compound, case, functional, remark, log10(k∞/cm³ molecule⁻¹ s⁻¹) at 100 °C, log10(k∞/cm³ molecule⁻¹ s⁻¹) at 200 °C, log10(k∞/cm³ molecule⁻¹ s⁻¹) at 300 °C, log10(k∞/cm³ molecule⁻¹ s⁻¹) at 400 °C
the gas-phase protolysis TaCl5 + HCOOH → Ta(HCOO)Cl4 + HCl, -, transition-state theory with Eckart tunneling on PBE0-D3(BJ)//ωB97X-D3(BJ), the same calculation in ωB97M-V missed its lab check on rates, -14.4, -14.2, -14.0, -13.8
gas-phase reaction Ru(C2H5)Cp(CO)2 + cyclo[OSiH2OSiH2OSiH2OSiH2] → Ru(OSiH2OSiH2OSiH2OSiH2CH2CH3)Cp(CO)2, second reactant: a molecular model of a siloxane ring of four Si; surface modeled: silica, transition-state theory with Eckart tunneling on PBE0-D3(BJ)//ωB97X-D3(BJ), "not checked against measurements; part of the path wasn't followed, so the barrier may be higher", -50.7, -43.5, -38.8, -35.4
reaction Al(CH₃)₃(g) + Si₂H₆(g) → Al(SiH₃)(CH₃)₂(g) + SiH₃CH₃(g), -, transition-state theory with Eckart tunneling on PW6B95-D3(BJ)//ωB97X-D3(BJ), not checked against measurements, -31.5, -27.9, -25.6, -23.9
the gas-phase abstraction MoO2F2 + SiH3 → MoO2F + SiH3F, -, transition-state theory with Eckart tunneling on CCSD(T)//ωB97X-D3(BJ), "not checked against measurements; a far lower saddle may exist; overstated, as the saddle lies below the reactants; its basis overbinds saddles with such heavy atoms, so the barrier is probably too low", -13.1, -13.2, -13.2, -13.2
vapor-phase ligand metathesis of In(CH₃)₃ with SiH₂Cl₂ giving InH(CH₃)₂ and SiHCl₂CH₃, -, transition-state theory with Eckart tunneling on PW6B95-D3(BJ)//ωB97X-D3(BJ), not checked against measurements, -26.2, -24.0, -22.5, -21.5
reaction BCl₃(g) + SiH₂Cl₂(g) → BCl₂SiHCl₂(g) + HCl(g), -, transition-state theory with Eckart tunneling on CCSD(T)//ωB97X-D3(BJ), not checked against measurements, -41.0, -35.4, -31.7, -29.0
gas-phase silylation ScCp2Cl + SiH4 → Sc(SiH3)Cp2 + HCl, -, transition-state theory with Eckart tunneling on r²SCAN-D4//ωB97X-D3(BJ), not checked against measurements, -37.3, -31.4, -27.7, -25.3
the gas-phase protolysis TiCl4 + H2O2 → Ti(OOH)Cl3 + HCl, -, transition-state theory with Eckart tunneling on PBE0-D3(BJ)//ωB97X-D3(BJ), the same calculation in ωB97M-V missed its lab check on rates, -17.8, -17.0, -16.4, -16.0
vapor-phase ligand metathesis of Si(OCH₃)₄ with BH₃ giving SiH(OCH₃)₃ and BH₂OCH₃, -, transition-state theory with Eckart tunneling on r²SCAN-D4//ωB97X-D3(BJ), "not checked against measurements; overstated, as the saddle lies below the reactants", -14.5, -14.3, -14.2, -14.1
gas-phase silylation SiH(N(CH3)2)3 + SiH4 → CH3N(CH3)SiH(SiH3)N(CH3)CH3 + HN(CH3)2, -, transition-state theory with Eckart tunneling on PW6B95-D3(BJ)//ωB97X-D3(BJ), not checked against measurements, -38.5, -33.2, -29.7, -27.2
protonolysis reaction SiCl(CH₃)₃(g) + CH₃OH(g) → SiCl(CH₃)₂(OCH₃)(g) + CH₄(g), -, transition-state theory with Eckart tunneling on r²SCAN-D4//ωB97X-D3(BJ), the same calculation in ωB97M-V missed its lab check on rates, -34.8, -30.6, -27.7, -25.7
the gas-phase reaction Ru(cyclo[CHCHCHCHN])(EtCp) + Si(NH2)4 → Ru(NHSi(NH2)3)(EtCp) + cyclo[CHCHCHCHNH], second reactant: a molecular model of an amino group; surface modeled: silicon nitride, transition-state theory with Eckart tunneling on ωB97M-V//ωB97X-D3(BJ), "not checked against measurements; another of the model's groups binds in the highest saddle, which may lie too low", -29.0, -26.2, -24.3, -23.0
vapor-phase conversion of Co(CO)₂(NO) into CoH(SiHCl₂)(CO)₂(NO) via SiH₂Cl₂ oxidative addition, -, transition-state theory with Eckart tunneling on PBE0-D3(BJ)//ωB97X-D3(BJ), "the same calculation in ωB97M-V missed its lab check on rates; in ωB97M-V at 300 °C it's limited by the product's own Gibbs energy, so only an upper bound; spin-contaminated; part of the path wasn't followed, so the barrier may be higher; overstated, as the saddle lies below the reactants; may be far slower at low pressure; the bond is only partly broken in the product", -9.6, -10.0, -10.9, -11.6
protonolysis reaction SiBr₄(g) + HCl(g) → SiBr₃Cl(g) + HBr(g), -, transition-state theory with Eckart tunneling on ωB97M-V//ωB97X-D3(BJ), this method missed its lab check on rates, -36.3, -31.2, -27.9, -25.6
gas-phase reaction MoF6 + SiH3NHSiH3 → Mo(N(SiH3)2)F5 + HF, second reactant: a molecular model of an imide bridge; surface modeled: silicon nitride, transition-state theory with Eckart tunneling on CCSD(T)//ωB97X-D3(BJ), "not checked against measurements; its basis overbinds saddles with such heavy atoms, so the barrier is probably too low", -26.8, -24.4, -22.8, -21.7
homogeneous gas reaction MoO₂F₂ + HCl → MoO(OH)ClF₂ (addition route), -, transition-state theory with Eckart tunneling on r²SCAN-D4//ωB97X-D3(BJ), "not checked against measurements; part of the path wasn't followed, so the barrier may be higher; may be far slower at low pressure", -18.2, -17.2, -16.5, -16.0
gas-phase reaction of Ru(dmbd)(CO)₂ with HCl yielding RuH(dmbd)Cl(CO)₂ via oxidative addition, "dmbd: 2,3-dimethylbutadiene", transition-state theory with Eckart tunneling on PBE0-D3(BJ)//ωB97X-D3(BJ), "the same calculation in ωB97M-V missed its lab check on rates; part of the path wasn't followed, so the barrier may be higher; one step's saddle wasn't found in DFT; overstated, as the saddle lies below the reactants; may be far slower at low pressure", -10.1, -10.8, -11.2, -11.5
vapor-phase ligand metathesis of MoBr₄ with AlH₃ giving MoHBr₃ and AlH₂Br, -, transition-state theory with Eckart tunneling on r²SCAN-D4//ωB97X-D3(BJ), "not checked against measurements; in ωB97M-V at 300 °C it's limited by collisions, so only an upper bound; part of the path wasn't followed, so the barrier may be higher; overstated, as the saddle lies below the reactants", -9.4, -9.3, -9.4, -9.6
vapor-phase ligand metathesis of WOCl₄ with Zn(C₂H₅)₂ giving WO(C₂H₅)Cl₃ and Zn(C₂H₅)Cl, -, transition-state theory with Eckart tunneling on r²SCAN-D4//ωB97X-D3(BJ) (ωB97X-V for some structures), "not checked against measurements; overstated, as the saddle lies below the reactants; another path may be far faster", -12.7, -13.3, -13.7, -13.9
homogeneous gas reaction MoO₂F₂ + SiH₄ → MoO(SiH₃)(OH)F₂ (addition route), -, transition-state theory with Eckart tunneling on PBE0-D3(BJ)//ωB97X-D3(BJ), not checked against measurements; may be far slower at low pressure, -33.4, -29.2, -26.4, -24.3
protonolysis reaction Ga(C₂H₅)₃(g) + HCOOH(g) → Ga(C₂H₅)₂(HCOO)(g) + C₂H₆(g), -, transition-state theory with Eckart tunneling on r²SCAN-D4//ωB97X-D3(BJ), "the same calculation in ωB97M-V missed its lab check on rates; overstated, as the saddle lies below the reactants", -9.5, -10.1, -10.8, -11.4
gas-phase reaction WF6 + Si(OSiH3)3 → WF5 + SiF(OSiH3)3, "second reactant: a molecular model of an E′ centre, which is a threefold Si with an unpaired electron; surface modeled: silica", transition-state theory with Eckart tunneling on ωB97M-V//ωB97X-D3(BJ), "not checked against measurements; overstated, as the saddle lies below the reactants; strong spin-orbit coupling is left out", -14.0, -14.0, -13.9, -13.9
gas-phase reaction MoO2Br2 + SiH(OSiH3)3 → MoH(O)(OSi(OSiH3)3)Br2, second reactant: a molecular model of a hydride; surface modeled: silica, transition-state theory with Eckart tunneling on r²SCAN-D4//ωB97X-D3(BJ), not checked against measurements, -25.0, -23.2, -22.0, -21.1
gas-phase reaction Ru(C2H5)Cp(CO)2 + HOSiH2OSiH2OH → Ru(OSiH2OSiH2OH)Cp(CO)2 + C2H6, second reactant: a molecular model of a pair of neighbouring silanols; surface modeled: silica, transition-state theory with Eckart tunneling on ωB97M-V//ωB97X-D3(BJ), "not checked against measurements; a proton relay through the neighboring OH wasn't searched, and can be far lower; a lower saddle may exist", -34.6, -30.9, -28.4, -26.7
gas-phase reaction of Ru(dmbd)(CO)₂ with H₂O yielding RuH(dmbd)(OH)(CO)₂ via oxidative addition, "dmbd: 2,3-dimethylbutadiene", transition-state theory with Eckart tunneling on PBE0-D3(BJ)//ωB97X-D3(BJ), "the same calculation in ωB97M-V missed its lab check on rates; part of the path wasn't followed, so the barrier may be higher; may be far slower at low pressure", -27.8, -24.9, -22.9, -21.5
vapor-phase ligand metathesis of BCl₃ with Si₂H₆ giving BHCl₂ and SiH₃SiH₂Cl, -, transition-state theory with Eckart tunneling on PBE0-D3(BJ)//ωB97X-D3(BJ), not checked against measurements, -26.0, -23.4, -21.7, -20.5
gas-phase reaction HfI4 + HOSiH2OSiH2OH → Hf(OSiH2OSiH2OH)I3 + HI, path: proton relay through the neighboring OH; second reactant: a molecular model of a pair of neighbouring silanols; surface modeled: silica, transition-state theory with Eckart tunneling on PBE0-D3(BJ)//ωB97X-D3(BJ), "not checked against measurements; the direct proton transfer may be lower; overstated, as the saddle lies below the reactants", -12.6, -13.4, -13.9, -14.2
vapor-phase ligand metathesis of SiH₂I₂ with AlCl₃ giving SiHClI₂ and AlHCl₂, -, transition-state theory with Eckart tunneling on r²SCAN-D4//ωB97X-D3(BJ), not checked against measurements, -23.8, -22.1, -20.9, -20.1
gas-phase protolysis RhCp(CO)2 + HCOOH → Rh(HCOO)(CO)2 + CpH, -, transition-state theory with Eckart tunneling on PBE0-D3(BJ)//ωB97X-D3(BJ), "the same calculation in ωB97M-V missed its lab check on rates; part of the path wasn't followed, so the barrier may be higher", -26.8, -24.4, -22.7, -21.6
gas-phase protolysis Ir(MeCp)(chd) + CH3OH → Ir(CH3O)(chd) + MeCpH, "MeCpH: 1-methylcyclopentadiene, chd: 1,3-cyclohexadiene", transition-state theory with Eckart tunneling on PBE0-D3(BJ)//ωB97X-D3(BJ), the same calculation in ωB97M-V missed its lab check on rates, -33.2, -29.2, -26.6, -24.8
gas-phase reaction MoOF4 + SiH(OSiH3)3 → MoH(OSi(OSiH3)3)F4, second reactant: a molecular model of a hydride; surface modeled: silica, transition-state theory with Eckart tunneling on r²SCAN-D4//ωB97X-D3(BJ), not checked against measurements, -30.2, -27.0, -25.0, -23.5
vapor-phase ligand metathesis of MoF₆ with SiH₂I₂ giving MoF₅I and SiH₂FI, -, transition-state theory with Eckart tunneling on PW6B95-D3(BJ)//ωB97X-D3(BJ), not checked against measurements, -26.2, -23.8, -22.2, -21.1